crystal & symmetry & method & compression modulus [GPa] \\
\hline
HgS₂Se₂Te₄Zn₇ & No. 1 & Stillinger-Weber (force field) & 76 \\
CoFeNi₂Pt₄ & No. 139 & DFT (PBEsol) & 249 \\
Co₈Pt₃ & No. 12 & PET-OMat-S (machine-learned potential) & 107 \\
GaRh₂SnTa₈ & No. 89 & DFT (PBEsol) & 211 \\
Br₄Cs₂I₂Sn & No. 139 & PET-OMAD-S (machine-learned potential) & 11 \\
Ga₂Ge₃SnY₄ & No. 8 & DFT (r2SCAN) & 76 \\
Ti4CoGe3 & I4/mcm & SevenNet-0 (machine-learned potential) & 144 \\
PPu₄Sb₃ & No. 221 & DFT (PBEsol) & 68 \\
Mg₂NaP₂Rb & No. 99 & optB88-vdW & 28 \\
Ag₂S₄SnSr & No. 23 & DFT (r2SCAN) & 42 \\
ZrTaNi4Si4 & Cmmm & PET-OMat-S (machine-learned potential) & 181 \\
RbK2Tl3I6 & C2/m & DFT (r2SCAN) & 14 \\
Ag₂La₆Zn & No. 164 & PET-MAD-S 1.6 (machine-learned potential) & 37 \\
MnSb₂Zr₅ & No. 140 & DFT (PBEsol) & 116 \\
AuCuPd₂Sn₄ & No. 164 & PET-MAD-S 1.6 (machine-learned potential) & 90 \\
Ba₂HN & No. 164 & DFT (r2SCAN) & 34 \\
AlGaO₂Sc₆ & No. 69 & SevenNet-l3i5 (machine-learned potential) & 83 \\
CdSeTe₄Zn₄ & No. 160 & PET-OMat-S+D3(BJ) (machine-learned potential) & 47 \\
Mg5Au4Ge & P4/mmm & DFT (PBEsol) & 84 \\
Au₄La₂LiMgZn₄ & No. 12 & DFT (r2SCAN) & 81 \\
Au4LiPd2 & Immm & PET-MAD-S 1.6 (machine-learned potential) & 118 \\
CaGa₃Zn & No. 119 & DFT (PBEsol) & 64 \\
C₂PSeTi₄ & No. 187 & PET-OMAD-S (machine-learned potential) & 177 \\
Ga₃V₅ & No. 119 & PET-OMAD-S (machine-learned potential) & 156 \\
Sc2Ni2Si & Immm & PET-OMat-S (machine-learned potential) & 118 \\
Ge8SnSi & Cm & PET-MAD-S 1.6 (machine-learned potential) & 61 \\
Al₄Cu₄In₃Sc₄Sn & No. 71 & MACE-MPA-0 (machine-learned potential) & 79 \\
MnAgIn2Se4 & I-42m & MACE-MPA-0 (machine-learned potential) & 35 \\
Au₃CuIn₈ & No. 89 & DFT (PBEsol) & 79 \\
Au₃KNa₂P₂ & No. 166 & DFT (r2SCAN) & 34 \\
GeN₂SiV₄ & No. 187 & DFT (PBEsol) & 216 \\
C₆Si₅Sn & No. 146 & DFT (PBEsol) & 204 \\